Zn6S2Se3Te [P3m1, No. 156] / DFT-PBEsol / formation enthalpy: -0.6 eV/atom
GaAlSe3 [R-3c] / PET-MAD-S 1.6 (machine-learned potential) / atomic volume: 22 Å³ per atom